## amorphous SiO2 of low density, one HF molecule
PBE0-D3(BJ) on r2SCAN+rVV10 geometries results
remark: not checked against measurements; the glass is a bond-switching model; in some cells one of the path's saddles is unconfirmed, so the barrier may be too low, or a lower path may be missing
barrier to permeation (highest point of the easiest path through the glass, relative to the free gas, median over 5 cells): -0.17 eV
barrier to diffusion (highest point of the easiest path through the glass, relative to the lowest site, median over 5 cells): 0.24 eV

## RuTaTe4 in Pmn21, r2SCAN-relaxed structure, a < b < c
HSE06 + Boltzmann transport with a constant mean free path results
remark: the same calculation in r2SCAN missed its lab check; without dispersion, so weakly bound layers or chains may lie too far apart; a component's sign depends on the scattering that is assumed; so anisotropic that a polycrystal's value can lie far from the mean
ordinary weak-field Hall coefficient at 295 K (negative if electron-like) (field along a): 71.0 ×10⁻¹⁰ m³/C
ordinary weak-field Hall coefficient at 295 K (negative if electron-like) (field along b): -1.76 ×10⁻¹⁰ m³/C
ordinary weak-field Hall coefficient at 295 K (negative if electron-like) (field along c): -0.976 ×10⁻¹⁰ m³/C
ordinary weak-field Hall coefficient at 295 K (negative if electron-like) (averaged over directions): 22.8 ×10⁻¹⁰ m³/C

## a shorted capacitor of polar (Pca21) Hf0.5Zr0.5O2 (001) between Mo(110) electrodes, 8 cation planes thick, ordered alloy, bcc Mo strained to fit the film, abrupt single-domain model, polarization counted from cubic fluorite, with 1 O added for each outermost cation at its top interface
TASK on r2SCAN+rVV10 geometries results
remark: not checked against measurements
difference between the polarities in the two interfaces' mean electron barrier (polarized up minus down): -0.15 eV

## Ga(C2H5)3···H pre-reaction complex for gas-phase abstraction leading to Ga(C2H4)(C2H5)2 + H2, S = 1/2
ωB97M-V//ωB97X-D3(BJ) results
remark: not checked against measurements
enthalpy at 298 K relative to the separated reactants: -74.3 kJ/mol

## dissociative electron attachment to gas-phase GaOI yielding O⁻ and GaI
CCSD(T)//ωB97X-D3(BJ) results
remark: not checked against measurements
thermochemical threshold energy at 0 K: 1.95 eV

## GaHfNi2 in Fm-3m, DFT-r2SCAN optimised crystal structure
r2SCAN results
mean Fermi velocity: 3.99 ×10⁵ m/s

## H-covered Si(110) with one adatom bound to each topmost Si, etch step (*Si)SiF3 + HF(g) + H2O(g) → *SiH + H2O(g) + SiF4(g) (HF breaking the last Si-Si back bond, with H2O as the proton's relay; once the site has reacted with 2 HF), simulation cell of 1.25 nm²
r2SCAN+rVV10 results
remark: may include the relief of strain in an etched pit
length of the new Si-H bond in the product: 1.49 Å

## gas-phase dissociative ionization e⁻ + AsH2(OMe) → AsH(OMe)⁺ + H + 2 e⁻
PBE0-D3(BJ)//ωB97X-D3(BJ) results
remark: not checked against measurements
thermochemical threshold energy at 0 K: 10.88 eV

## gas-phase insertion reaction of SiH2 with MoOCl3 giving MoO(SiH2Cl)Cl2
ωB97M-V//ωB97X-D3(BJ) results
remark: this method missed its lab check on activation energies
transition-state enthalpy at 298 K (relative to the separated reactants, doublet path, step 2 of 2): -219.1 kJ/mol

## the gas-phase dissociative electron attachment e⁻ + Ru(CO)4(N2) → Ru(CO)3(N2)⁻ + CO
r2SCAN-D4//ωB97X-D3(BJ) results
remark: not checked against measurements
thermochemical threshold energy at 0 K: -0.54 eV

## NiH2⁺(g) dissociating from its rearranged geometry to NiH⁺(g) and H(g)
ωB97M-V//ωB97X-D3(BJ) results
remark: not checked against measurements
dissociation energy at 0 K: 3.28 eV

## η2-CuAl in C2/m, (010) top surface, current along [001], single crystal with fully diffuse surfaces
r2SCAN + a Boltzmann size-effect model results
remark: not checked against measurements; its bulk resistivity comes from a calculation that missed its lab check
square-wire resistivity at 295 K (5 nm wide): 24.2 μΩ cm
square-wire resistivity at 295 K (10 nm wide): 14.4 μΩ cm
square-wire resistivity at 295 K (20 nm wide): 9.39 μΩ cm

## AlN(10-10) with adsorbed NH2 (one per top Al) and H (one per top N), reaction N-H* + N-AlMeCl* → (N)2AlCl* + CH4 (later ligand exchange; following N-H* + AlMe2Cl → N-AlMeCl* + CH4; the grafted Al is bonded to one N and one NH2 of the surface), A = 0.93 nm² per surface cell
HSE06-D3(BJ)//r2SCAN+rVV10 results
remark: not checked against measurements; may be largely strain
reaction energy (to the separated products): 0.70 eV
reaction energy (to the adsorbed products, before desorption): 0.51 eV
desorption energy of the gaseous product: 0.19 eV

## TiO2 in the rutile structure with Al on 1 of the Ti sites and F on 1 of the O sites in 8 formula units, monodomain (001) epilayer, -2% biaxial strain, most stable arrangement identified, sp. gr. Cm, ideal rutile crystal axes a ≤ b, constant-strain conditions at 0 K
LDA results
remark: the same calculation in r2SCAN+rVV10 missed its lab check; undoped rutile TiO2 comes out much too soft
permittivity between fields of ±1 MV/cm (normal to the film): 92.3
polarization induced by 1 MV/cm (normal to the film, in the stiffer sense): 7.80 μC/cm²
energy density stored at 1 MV/cm (normal to the film, in the stiffer sense): 3.80 J/cm³

## reaction Rh(acac)(cod)* → Rh(acac)* + cod* on Rh(111) precovered with 2.5 CH3 per nm², 1.57 nm² cell, acac: acetylacetonate, cod: 1,5-cyclooctadiene
optB88-vdW//rev-vdW-DF2 results
remark: the same calculation in rev-vdW-DF2 missed its lab check on clean surfaces' barriers; the search may have missed a lower arrangement of the layer; DFT didn't follow the whole path
energy of the transition state relative to the gas-phase reactant: -1.55 eV

## reaction HCl* + O* → OH* + Cl* on Ni/Si-terminated NiSi(010) (axes b < a < c)
optB88-vdW//rev-vdW-DF2 results
remark: the same calculation in rev-vdW-DF2 missed its lab check; the top lies below the separated reactants or products
activation barrier from the separately adsorbed reactants: -0.01 eV

## beta-Si3N4, silicon vacancy, charge -1, spin 1/2, about C1 symmetry, nucleus: N with 3 Si at 1.74 to 1.75 Å, 2.59 Å from the atom with the most spin
HSE06 results
isotropic ¹⁴N hyperfine coupling a: 11.5 MHz
axial ¹⁴N hyperfine coupling b (A∥ = a + 2b): 5.26 MHz
quadrupole coupling eQVzz/h of ¹⁴N: -1.93 MHz
field-gradient asymmetry η: 0.19
net spin on the atom (in its Voronoi cell): 0.092 electrons
net s spin on the atom (in its PAW sphere): 0.005 electrons

## gas-phase dissociative electron attachment e⁻ + SiMe2(nBu) → SiMe2 + nBu⁻
PBE0-D3(BJ)//ωB97X-D3(BJ) results
remark: not checked against measurements
thermochemical threshold energy at 0 K: 2.83 eV

## gas-phase reaction ZnMeBr → ZnMe + Br
PBE0-D3(BJ) results
bond dissociation enthalpy at 298 K: 395.8 kJ/mol
reaction entropy at 298 K and 1 bar: 129 J/(mol K)

## amorphous In-Ga-Zn-O (In:Ga:Zn = 1:3:2), O atom (neighbours Ga at 1.84 Å (which has 4 O), In at 2.03 Å (5 O), Zn at 2.13 Å (5 O); 2.58 Å from the defect) at interstitial H (charge -1; as H on metal; nearest metals Zn at 1.7 Å, In at 1.8 Å, Ga at 2.8 Å, In at 3.2 Å and Zn at 3.2 Å)
HSE06 on r2SCAN geometries results
remark: such values missed their lab check; a learned potential made the glass; the structure isn't a minimum in HSE06; usually not the lowest form at this charge
quadrupole coupling C_Q of ¹⁷O: 2.86 MHz
field-gradient asymmetry η: 0.81

## a-InGaZnO4 (low density, 5.24 g/cc), 24 In atoms, quenched structure 1, no defects
r2SCAN results
remark: not checked against measurements; a learned potential made the glass
mean initial-state In 1s binding-energy shift (of the 18 bonded to 5 O, relative to the mean of all): -0.01 eV
mean initial-state In 1s binding-energy shift (of the 4 bonded to 6 O, relative to the mean of all): -0.03 eV

## diamond-cubic Ge in Fd-3m, Si on Ge's site next to interstitial F, at the measured lattice, charge +1, atom: Si with 1 F at 1.69 Å and 3 Ge at 2.38 Å, part of the defect
PBEsol ΔSCF on r2SCAN geometries results
remark: such values missed their lab check; one k-point can split like atoms by about 0.3 eV; the frozen core may make Si's shifts 10 to 20% too large
core-level Si 2p binding-energy shift (relative to Si on Ge's site at charge 0): 1.09 eV

## Ir in Fm-3m, randomly placed Si atoms on Ir sites, 5.8 per 100 lattice sites, atoms at rest, averaged over directions
r2SCAN + Kubo-Greenwood on PBEsol geometries results
remark: not checked against measurements
residual resistivity: 25.6 μΩ cm
residual resistivity per defect concentration: 4.4 μΩ cm per % of sites

## wurtzite GaN containing 8.33 at.% boron relative to total cations, (0001) layer biaxially strained by 0%, one quasi-random Ga44B4N48 structure, one polar domain
PBEsol results
remark: the same calculation in r2SCAN+rVV10 missed its lab check
piezoelectric constant d33,f of a clamped film (along its normal): 1.55 pm/V

## gas-phase reaction Ta(NEtMe)5 + NH3 → Ta(NH2)(NEtMe)4 + HNEtMe
PBE0-D3(BJ) results
magnitude of the transition state's imaginary frequency: 1269 cm-1
N-H distance in the transition state (breaking bond): 1.249 Å
Ta-N distance in the transition state (breaking bond): 2.325 Å
N-H distance in the transition state (forming bond): 1.343 Å
Ta-N distance in the transition state (forming bond): 2.263 Å

## gaseous OsO3⁺, doublet, cation of: osmium trioxide
ωB97X-D3(BJ) results
zero-point energy: 0.259 eV

## clean Co(0001), reaction [C4H9S]* + Hf(NMe2)4 → NMe2* + [C4H9S]Hf(NMe2)3 (Hf(NMe2)4 = tetrakis(dimethylamido)hafnium) at a full inhibitor layer of butanethiol (bound by BuSH → C4H9S* + ½ H2; 6.1 per nm²), less one molecule per cell,, A = 1.47 nm² per cell
rev-vdW-DF2//r2SCAN+rVV10 results
remark: not checked against measurements; an inhibitor lifts off the surface, over an unknown barrier; from a constrained structure, not a true saddle
transition-state energy (relative to the separated reactants): 3.75 eV
activation barrier (from the adsorbed state): 4.23 eV

## gas-phase abstraction Nb((CH3)3CN)(N(CH3)2)3 + H → Nb((CH3)3CN)(CH3NCH2)(N(CH3)2)2 + H2
PBE0-D3(BJ)//ωB97X-D3(BJ) results
remark: the same calculation in ωB97M-V missed its lab check on transition metals' reaction enthalpies
reaction enthalpy at 298 K: -58.6 kJ/mol

## the aqueous cleavage of the Si-O bond of Si(C(CH3)3)(OH)2-OSiH3 (a cluster model of a low-k film or a silane's monolayer) by OH⁻, 3 further explicit waters, etchant at 1 mol/L, associative path
ωB97M-V/C-PCM//B3LYP-D4 results
remark: this method missed its lab check
Gibbs energy barrier at 25 °C (largest rise from the reactants or any minimum reached first): 70.9 kJ/mol
log10 of the Eyring rate per bond in s⁻¹ (25 °C, 1 mol/L of etchant): 0.4

## restructured fluorinated (-111)-oriented monoclinic HfO2 surface with F, after exchanging 1.5 × 10¹⁴ O atoms/cm² for 2 F apiece, surface area of 1.31 nm² per cell
r2SCAN+rVV10 results
remark: a rebuilt layer, which a real surface needn't reach
shift of the vacuum level from the unmodified surface (against the potential deep in the slab): 0.23 eV

## amorphous ternary oxide containing gallium and zinc in a mole ratio of 1 to 5, O atom (bonded to 4 Zn; 3.24 Å from the defect) at interstitial H (charge -1; as a hydroxyl; nearest metals Zn at 2.3 Å, Zn at 2.4 Å, Ga at 2.5 Å, Zn at 2.5 Å and Zn at 2.6 Å)
HSE06 on r2SCAN geometries results
remark: such values missed their lab check; a learned potential made the glass; it may ionize in a larger cell; metals trap two of the electrons, and in HSE06 such forms are almost never as stable as charge +1; includes a lasting rearrangement of the glass; the sign means little, as η is near 1
quadrupole coupling C_Q of ¹⁷O: -1.92 MHz

## PtF5* → PtF4* + F* step on the Si-terminated PtSi(011) slab (axes b < a < c)
optB88-vdW//rev-vdW-DF2 results
remark: the same calculation in rev-vdW-DF2 missed its lab check; the path may rise further; only an estimate, as no saddle converged; further bonds break past the saddle; the top lies below the separated reactants or products
activation barrier from the adsorbed reactant: -0.03 eV